Calculated properties

cyclo[C(CH3)CH2CH2CH2CH]* → cyclo[C(CH3)CH2CH2CHCH]* + H* on Si-terminated PtSi(011) (b < a < c) by optB88-vdW//rev-vdW-DF2 (remark: not checked against measurements) → ΔrE for separately adsorbed species -0.02 eV
gas-phase reaction Ir(Me-amd)(CO)2 → Ir(CO)2 + Me-amd, Me-amd: N,N'-dimethylacetamidinate by a collision-limit estimate on PBE0-D3(BJ) with Lindemann falloff (remark: not checked against measurements; spin-orbit coupling is treated only roughly) → common logarithm of an upper bound to k in s⁻¹ at 300 °C, N2 bath gas at 100 Pa -18.5
CH3 adsorbed on Ir(111) precovered with 7.8 CH per nm², 1.03 nm² cell by r2SCAN+rVV10//rev-vdW-DF2 (remark: the same calculation in rev-vdW-DF2 missed its lab check on clean surfaces) → adsorption energy ΔE_ads (exothermic negative) -1.94 eV, adsorption energy penalty vs. the clean surface (positive = weaker binding) 0.22 eV
substitutional fluorine impurity (F_O) in amorphous In-Ga-Zn-O of composition In:Ga:Zn = 1:2:1, 3-fold O site, pre-defect distances 1.82/1.90 Å to Ga and 2.20 Å to In by HISS (remark: a learned potential made the glass; not checked against measurements; one site in one model) → incorporation energy of ½F2 into the O vacancy (initial charge 0, final charge +1, Fermi energy at the CBM, negative if exothermic) -4.28 eV, incorporation energy of ½F2 into the O vacancy (initial charge +2, final charge +1, Fermi energy at the CBM, negative if exothermic) -5.03 eV
vitreous Si2N2O, reaction Si-O + HF → Si-F + H-O of one molecule with one Si-O bond, initial state with the molecule adjacent, one site selected for a low TS, site geometry: d(Si–O) = 1.63 Å, ∠Si–O–Si = 122°, neighbors: 3 O + 1 N (attacked Si), 2 Si (leaving O) by r2SCAN+rVV10 (remark: a learned potential made the glass) → Bader charge on the attacked Si atom 3.19 e, net Bader charge on the departing O -1.62 e, Bader charge of the molecule-derived F -0.80 e, q_Bader(transferred H) 0.76 e
H2SO4-induced splitting of Hf(OH)3-OHf(OH)3 (HfO2 model cluster) at its Hf–O bond under aqueous conditions, explicit solvation by 3 extra waters, 1 molar etchant in preassociated form, bond from metal to entering group formed first by r2SCAN-D4/SMD//B3LYP-D4 (remark: this method missed its lab check; includes the metal's uptake of water; the metal may hold too few waters; forms with a further bridge, which can be much lower, were left out) → ΔG(separated reactants → reactant complex) at 25 °C -131.7 kJ/mol, Gibbs free energy change at 25 °C from the separated reactants to transition state 1 (Hf-O bond-forming step) -106.9 kJ/mol, Gibbs free energy of the first intermediate (bond intact, new non-water ligand on the metal) relative to the separated reactants at 25 °C -165.6 kJ/mol, Gibbs free energy of the second intermediate (bond intact, new non-water ligand on the metal) relative to the separated reactants at 25 °C -122.7 kJ/mol, Gibbs free energy change from the isolated reactants to transition state 3 (hafnium–oxygen bond scission) at 25 °C -113.3 kJ/mol, Gibbs free energy of the product complex relative to the separated reactants at 25 °C -149.5 kJ/mol
Ga-Zn-O in the amorphous phase (Ga:Zn at. ratio 1:2), O atom (bonded to 1 Ga and 2 Zn at 1.83 to 1.93 Å), quenched structure 1, no defects by r²SCAN (remark: such values missed their lab check; a learned potential made the glass) → ¹⁷O quadrupolar coupling constant C_Q 4.77 MHz, quadrupole asymmetry parameter η 0.51
gas-phase dissociative ionization e⁻ + BMeEt → BMe⁺ + C2H5 + 2 e⁻ by ωB97M-V//ωB97X-D3(BJ) (remark: not checked against measurements) → thermodynamic threshold energy at 0 K 11.75 eV
wurtzite Al0.67Sc0.33N with 8.33% B on the cation sublattice, (0001) film, εxx = εyy = 0%, single SQS cell (Al28Sc16B4N48) by HSE06 on r2SCAN+rVV10 geometries (remark: this method missed its lab check) → computed bandgap (counting any defect levels) 3.64 eV
freestanding (112)-oriented tetragonal Hf0.5Zr0.5O2 (P42/nmc) thin film with a thickness of 8 cation layers, indices in the a, b, c = 3.6, 3.6, 5.2 Å setting, Hf/Zr alternating plane by plane, after adsorption of 3 H2O per side per 37 Å² cell by PBEsol on r2SCAN+rVV10 geometries (remark: not checked against measurements) → parent bulk phase energy with the monoclinic (P21/c) bulk set to zero 106.6 meV per cation
germanium incorporated at one Al lattice site 5.8 Å beneath the RuAl(100) surface (Al-terminated) by rev-vdW-DF2 → vertical position of Ge above the clean surface's outermost atoms -5.79 Å, off-center displacement of Ge 0.01 Å, Ge–Ru NN distance 2.56 Å, Ge–Al NN distance 2.99 Å, partial charge on Ge from Bader analysis 0.28 e, largest shift in a host atom's position 0.04 Å
a-SiO2 with 4.1 surface OH sites per nm², band of the bend of CH bonded to two C and Hf (the 4th highest in wavenumber of 5 such; 2 modes per cell) at the reacting site before the step O-H* + O-Hf(C5H5)(NMe2)2* → (O)2Hf(C5H5)(NMe2)* + HNMe2 (earlier: HfCp(NMe2)3 binds at O-H and loses NMe2 as HNMe2), cell covering 1.5 square nanometres by r2SCAN+rVV10 (remark: not checked against measurements; one small patch, and a learned potential made the glass) → IIR per cell (E ⊥ surface) 0.2 km/mol